Calculations on the band of the skeletal bend at CH bonded to two C and two Mo (mixed with the bend of CH bonded to two C and two Mo; the higher in wavenumber of 2 such; one mode per cell) at the reacting site before the step C5H5* → C5H4* + H* (earlier: Cp is adsorbed alone) on pristine Mo(110) slab (1.1 nm² surface cell) with rev-vdW-DF2 (remark: not checked against measurements) yield an IR band intensity per simulation cell (electric field along the surface normal) of 0.0 km/mol. With transition-state theory on r2SCAN+rVV10, we obtain for the reaction Zn-O + H2 → Zn-H + H-O of one molecule with one Zn-O bond in a-InGaZnO$_4$ (one representative site: d(Zn–O) = 2.05 Å, attacked Zn neighbors 5 O, leaving O neighbors 2 In + 2 Zn, ∠Zn–O–X = 94°, 101°, 118° from this bond) (remark: not checked against measurements; a learned potential made the glass; may be several orders of magnitude too high; the search is unsure in glasses with a metal; reducing the cations instead may be far more favourable; rough, as the saddle's unstable mode wasn't resolved; no tunnelling or back reaction) a log10 of the first-order rate constant in s⁻¹ at 25 °C for a molecule adjacent to the bond of 5.8 and a reaction rate per bond at 25 °C in equilibrium with a gas reservoir at 1 bar (log10 of the value in s⁻¹) of -22.9. With r2SCAN with HSE06 band edges, we obtain for a substitutional iron impurity at the silicon site in Si$_2$CN$_4$ [Aea2, #41] (remark: less sure for a partly filled d or f shell; the host's gap may be too narrow; this method missed its lab check) a (0/+) charge transition level above the VBM of 0.69 eV, a donor ionization energy (0/+) of 5.08 eV, an acceptor ionization energy (-/0) of 1.42 eV, a (-/0) charge transition level below the CBM of 4.35 eV, a (2-/-) charge transition level above the VBM of 4.19 eV and a (2-/-) charge transition level below the CBM of 1.58 eV. Calculations on a vacant Ge site near the interface between a SiO$_2$ layer and the underlying Si$_{0.75}$Ge$_{0.25}$(110) held at the in-plane lattice constant of Si (4.6 Å into the Si0.75Ge0.25 from interface 2, at a site bonded to 4 Si, Fermi level at the VBM of Si0.75Ge0.25, against Ge) with HISS (remark: one site in one model; the defect moves or rebonds away from this site; not checked against measurements) yield a formation energy for a defect charge of +1 of 3.37 eV. With optB88-vdW//rev-vdW-DF2, we obtain for [CH3][N]1[Si]2[N]([CH3])[C]12[CH3] adsorbed on Ni/Si-terminated NiSi(010) (axes b < a < c) (remark: the same calculation in rev-vdW-DF2 missed its lab check) a formation energy ΔE$_f$ with respect to gaseous CH$_4$, NH$_3$, SiH$_4$ and H$_2$ of 2.54 eV. Calculations on the reaction Co(CO)$_4$* → Co(CO)$_3$* + CO* on Al/Co-terminated CoAl(110) precovered with 4.4 CO per nm² (supercell area of 0.91 nm²) with harmonic transition-state theory on r2SCAN+rVV10//rev-vdW-DF2 (remark: the same calculation in rev-vdW-DF2 missed its lab check on clean surfaces' barriers; an adsorbed state may be short-lived; it may split as it lands; no saddle, as the path falls straight to the products; the slab's lower magnetic state isn't used; may be too fast, as any rise to the separated fragments isn't counted) yield a log10 k$_{fwd}$ (s⁻¹) at 200 °C of 10.5, a log10 k$_{fwd}$ (s⁻¹) at 300 °C of 10.9 and a log10 k$_{fwd}$ (s⁻¹) at 400 °C of 11.2. With r²SCAN, we obtain for an O atom (bonded to 4 In; 2.71 Å from the defect) at an O vacancy holding two H (charge 0; as two H on metals; the missing O was bonded to 2 In and 1 Ga; nearest metals In at 1.8 Å, In at 2.1 Å, Ga at 2.9 Å, In at 3.2 Å and In at 3.5 Å) in amorphous phase of In-Ga-Zn-O with 10:1:1 cation stoichiometry (remark: such values missed their lab check; a learned potential made the glass) an oxygen-17 quadrupolar coupling C_Q of -2.22 MHz and a η$_Q$ of 0.55. With G0W0@ωB97X-D3(BJ)//ωB97X-D3(BJ), we obtain for gaseous GaH(OH) (name: hydrido(hydroxo)gallium) (remark: not checked against measurements) a binding energy of occupied level 1, counted from the highest, with levels of like energy grouped of 8.3 eV, a binding energy of occupied level 2, counted from the highest, with levels of like energy grouped of 11.7 eV, a binding energy of occupied level 3, counted from the highest, with levels of like energy grouped of 11.7 eV, a binding energy of occupied level 4, counted from the highest, with levels of like energy grouped of 12.5 eV, a binding energy of occupied level 5, counted from the highest, with levels of like energy grouped of 13.2 eV and a binding energy of occupied level 6, counted from the highest, with levels of like energy grouped of 14.0 eV. Calculations on an O atom (neighbours Ga at 1.83 Å (which has 4 O), Ga at 1.89 Å (4 O), Ga at 2.14 Å (5 O); 1.45 Å from the defect) at an O vacancy (charge +2; the missing O was bonded to 1 In and 2 Ga; nearest metals Ga at 1.7 Å, Ga at 2.3 Å, In at 2.5 Å, Ga at 3.0 Å and Ga at 3.2 Å) in amorphous indium gallium oxide with an atomic In:Ga ratio of 1:5 with LAK with a full core hole on r2SCAN geometries (remark: such values missed their lab check; a learned potential made the glass) yield an O K-edge absorption onset shift relative to the same atom without the defect of -0.51 eV and an O K-edge NEXAFS centroid shift referenced to the same atom without the defect of -0.42 eV. With BEEF-vdW on rev-vdW-DF2 geometries, we obtain for an ordered monolayer of the carboxylic acid C7H6O2 (R-COOH → RCOO* + ½ H2, R = phenyl) on adsorbate-free θ-phase TaN(0001) with Ta as the top layer (Γ = 3.36 molecules nm⁻², 1/cell) (remark: this kind of calculation missed its lab check; such changes were mostly too negative; a carboxylate has bent over, and binds through its carbon too) a work function shift relative to the uncoated surface of -1.86 eV. With r2SCAN+rVV10, we obtain for an MFM capacitor at V = 0 (film: Pca21 ZrO$_2$ (001), both electrodes: TiN (111) with Ti termination) (8 cation planes thick, rock-salt TiN strained to fit the film, abrupt single-domain model, polarization counted from cubic fluorite, with 1/2 O removed for each outermost cation at its top interface, polarized toward the top interface, planes counted from the interface that the polarization points away from) (remark: not checked against measurements) a mean Bader charge per cation in cation plane 7 of 2.63 e and a mean Bader charge per cation in cation plane 8 of 1.61 e. Calculations on the gas-phase dissociative ionization e⁻ + La(NH2)(OEt)2 → La(NH2)(OEt) + OEt⁺ (rearranged) + 2 e⁻ with CCSD(T)//ωB97X-D3(BJ) (remark: not checked against measurements) yield a thermochemical threshold at 0 K of 11.04 eV. With DFT-LDA, we obtain for Mg-doped rutile TiO$_2$ with 1 Mg replacing Ti and 1 O vacancy per 8 formula units (most stable configuration found, (110)-oriented film coherently strained on IrO$_2$, P1 symmetry, ideal rutile axes with a ≤ b) (remark: not checked against measurements; for one orientation of the dopants; the film keeps a shear from its dopants' order) a lattice parameter a of 4.454 Å, a unit-cell edge length b of 4.456 Å and a lattice parameter c of 3.140 Å. Calculations on a substitutional lead impurity at the silicon site in beta-Si$_3$N$_4$ (charge -1, spin 1/2, about Cs symmetry, nucleus: N with 2 Si at 1.66 Å and 1 Pb at 2.12 Å, 2.12 Å from the atom with the most spin) with HSE (remark: this charge is never the stable one) yield a local p-channel spin population (PAW-sphere projection) of 0.073 electrons. With GGA-PBEsol, we obtain for a substitutional niobium impurity at the silicon site in 4H-SiC [P6$_3$mc, #186] (4H, Si(k) site, charge state -1, 2 unpaired electrons) (remark: rough, as its electronic state depends on the k-points; sensitive to a small gap between the defect's levels) an on-site spring constant k$_{min}$ of niobium in the most compliant direction of 12.4 eV/Å², an on-site force constant of Nb along the intermediate principal axis of 26.9 eV/Å² and a maximum principal value of the onsite force-constant tensor Φ$_{ii}$ of the niobium atom of 26.9 eV/Å². Calculations on a Ge atom (in GeH3; bonded to 3 H, and to N of the surface) of reacted GeH4 (split into GeH3 (on N) and H (on Al)) on bare AlN(10-10) (coverage 1.08 per nm²) with PBEsol ΔSCF on r2SCAN+rVV10 geometries (remark: not checked against measurements; a 3p hole stands in for the 3d one; other products may be lower) yield a Ge 3d5/2 chemical shift referenced to the germanium atom bonded to 4 H in the free GeH$_4$ molecule of -0.81 eV. Calculations on the reaction Rh(acac)(CO)2* → Rh(CH3C(O)CHC(CH2)O)(CO)2* + H* on Rh(111) precovered with 7.6 CO per nm² (1.57 nm² cell, acac: acetylacetonate) with harmonic transition-state theory on rev-vdW-DF2 (remark: this method missed its lab check on clean surfaces' barriers; the barrier may be far too high, as the path may not begin at the reactant's lowest pose; may be too fast, as any rise to the separated fragments isn't counted) yield a log10 k$_{fwd}$ (s⁻¹) at 200 °C of 2.3, a log10 k$_{fwd}$ (s⁻¹) at 300 °C of 3.8, a log10 k$_{fwd}$ (s⁻¹) at 400 °C of 4.9 and a log10 of the probability of reaction per impinging gas molecule at 300 °C, provided the layer does not block it of 0.0. Calculations on a C atom (bonded to 2 H and 2 F) of intact adsorbed CH2F2 on Ru(0001), with a quarter layer of O in hcp hollows (2×2) (coverage 0.99 per nm²) with RPBE ΔSCF on r2SCAN+rVV10 geometries (remark: not checked against measurements) yield a C 1s CLS (reference: C bonded to 2 H and 2 F in CH$_2$F$_2$ gas, adsorbate-free surface WF added) of -2.03 eV. With PBEsol on HSE06 geometries, we obtain for an O vacancy (charge +2; 0.6 Å into the amorphous In3GaZn2O8 from the interface; nearest its centre are O at 2.0 Å, Al at 2.0 Å and In at 2.3 Å) in a stack of amorphous Al2O3 on amorphous In3GaZn2O8 (remark: atoms' shifts narrowly missed their lab check; one small model of the interface; includes a wider rearrangement of the stack; atoms move off their sites) an initial-state O 1s binding energy shift due to the defect, for a single atom 2.0 Å from the defect centre of 2.28 eV, an initial-state Al 2p binding energy shift due to the defect, for a single atom 2.0 Å from the defect centre of 1.23 eV, an initial-state In 3d binding energy shift due to the defect, for a single atom 2.3 Å from the defect centre of 0.80 eV, an initial-state contribution to the defect-induced O 1s binding-energy shift ΔE$_B$, averaged over 2 atoms at a distance of 2.7 Å from the defect center of 0.54 eV, an initial-state O 1s binding energy shift due to the defect, for a single atom 2.8 Å from the defect centre of 0.23 eV and an initial-state O 1s binding energy shift due to the defect, for a single atom 2.9 Å from the defect centre of 0.42 eV. With ωB97M-V/SMD//B3LYP-D4, we obtain for the Ge–O bond-breaking reaction between OH⁻ and GeF$_3$-OSi(OH)$_3$ (germanium silicate in the cluster approximation) under aqueous conditions (extra explicit waters: 3, etchant: 1 M, mechanism: associative) (remark: this method missed its lab check) an activation free energy at 25 °C (largest rise from the reactants or any earlier minimum) of 39.6 kJ/mol and a log10 of the per-bond transition state theory rate in s⁻¹ at 25 °C in 1 M etchant of 5.9. With r²SCAN, we obtain for wurtzite ZnO alloyed with Cd at 8.33% of the cation sites ((0001) film, biaxial strain ε = 0%, one quasi-random cation arrangement in a Zn$_{44}$Cd$_4$O$_{48}$ cell) (remark: not checked against measurements) a piezoelectrically stiffened longitudinal sound velocity along the c axis of 6.23 km/s. Calculations on parallel CdI$_2$-type ZnBr$_2$-on-ZrSe$_2$ bilayer, AbC BcA stacked (anion positions in capital letters, lowest plane first, strained to remove the lattice mismatch) with r2SCAN+rVV10 (remark: not checked against measurements; rough, as the fitted sliding curve is poor) yield a rigid-layer shear mode frequency of 12.2 cm⁻¹. With DD-r2SCAN, we obtain for rhodium in an interstitial position in ZB GaAs (energetically preferred configuration in each charge state) a P$_{min}$ (q = 0), lowest principal value of the elastic dipole tensor P$_{ij}$ (P > 0 for expansion) of 1.8 eV, an intermediate eigenvalue of the elastic dipole tensor in charge state 0 (positive for lattice expansion) of 4.2 eV and an elastic dipole tensor, max. principal value (q = 0, > 0 for expansion) of 8.0 eV. With r2SCAN+rVV10, we obtain for the reaction O-H* + SnBr4 → O-SnBr3* + HBr (first ligand exchange) on SiO$_2$(101) (α-cristobalite, 4.9 single silanols/nm²) (cell area 1.63 nm²) a change in slab dipole per cell along the outward normal from before to after the step, once any volatile product has left of 0.18 e Å. Calculations on a substitutional silver impurity at the boron site in cubic BAs [F-43m, #216] with G₀W₀@r2SCAN + r2SCAN relaxation energies (remark: less sure for a partly filled d or f shell; a charge may not be stable; not converged with the cell's size; not checked against measurements) yield a (2-/-) charge transition level above the VBM of 1.57 eV. Calculations on O-substituted AlAs (F-43m, As-site dopant fraction 6.25%, dopant concentration 1.4×10²¹ cm⁻³) (regular array of uncharged dopant atoms, r2SCAN-optimized cell of the undoped host, site point group 3m, spin-orbit effects omitted) with LAK on r2SCAN geometries (remark: not checked against measurements; one dopant per cell can't show mixed charge states) yield a host-band free-carrier count per dopant of 0.00. With HSE, we obtain for interstitial ruthenium (Ru$_\text{i}$) diffusion in α-quartz GeO$_2$ [P3$_1$21, #152] (path: the lowest for long-range travel along one line, charge +1) (remark: the supercell may bias an open shell's anisotropy; not checked against measurements) a lowest eigenvalue of the saddle-point elastic dipole tensor relative to the orientation-averaged ground state (positive for lattice expansion) of -0.2 eV, a ΔP$_2$ (ΔP$_1$ ≤ ΔP$_2$ ≤ ΔP$_3$), principal values of the saddle-point elastic dipole minus the orientation-averaged ground-state dipole, positive = expansive of 0.9 eV and a largest principal value of the saddle-point elastic dipole tensor relative to the orientationally averaged ground-state dipole tensor (positive for lattice expansion) of 4.8 eV. With optB86b-vdW on r2SCAN geometries, we obtain for dissolved Zn in Ti2N [P42/mnm] (rich limits set by the pure elements or spontaneous vacancies, ignoring other compounds) (remark: the same calculation in r2SCAN missed its lab check) an activation energy for Ti-vacancy-mediated diffusion at equilibrium under Ti-rich conditions, referenced to the most stable site of 5.80 eV and a Q (V_Ti mechanism, equilibrium, N-rich, from the most stable site) of 3.60 eV. Calculations on lanthanum- and titanium-doped Pca2_1 Hf$_{0.5}$Zr$_{0.5}$O$_2$ with the two dopants on 12.5% and 6.25% of the cation sites respectively and 3.12% of the O sites vacant for charge compensation (at zero stress, single quasirandom Hf$_{13}$Zr$_{13}$La$_4$Ti$_2$O$_{62}$ supercell without domain walls, tensor axes: 1 long axis, 3 along P (P = 0 in fluorite)) with DFT-LDA (remark: not checked against measurements; the polar phase is strongly distorted) yield a second-order elastic constant C11 of 283 GPa, a second-order elastic constant C22 of 353 GPa, a second-order elastic constant C33 of 345 GPa, a second-order elastic constant C23 of 121 GPa, a second-order elastic constant C13 of 90 GPa and a second-order elastic constant C12 of 113 GPa. Calculations on the reaction InCH3(g) → InCH3* (adsorption of a growth species) on bare (111)B face of InAs reconstructed with 2×2 periodicity (1.92 nm² supercell) with r2SCAN+rVV10 (remark: not checked against measurements; includes a rearrangement of the surface) yield an adsorption energy E(surface + adsorbate) − E(surface) − E(free adsorbate) of -1.70 eV. With ωB97X-D3(BJ), we obtain for the product complex of the gas-phase protolysis MoHCp(CO)3 + HCl → MoHCl(CO)3 + CpH (in the singlet electronic state) an entropy difference ΔS vs. free reactants (298 K, 1 bar) of -148.9 J/(mol K) and an overall charge on the first reactant's atoms by Hirshfeld (stockholder) partitioning of 0.31 e. Calculations on an antimony adatom on copper (110) with transition-state theory on PBEsol with r2SCAN+rVV10's prefactor (remark: the same calculation in r2SCAN+rVV10 missed its lab check on barriers) yield a site-to-site jump frequency per path along the second-easiest direction at 25 °C of 2.3e-14 s⁻¹, a site-to-site jump frequency per path along the second-easiest direction at 100 °C of 3.8e-09 s⁻¹, a site-to-site jump frequency per path along the second-easiest direction at 250 °C of 0.0034 s⁻¹ and a site-to-site jump frequency per path along the second-easiest direction at 400 °C of 6.7 s⁻¹.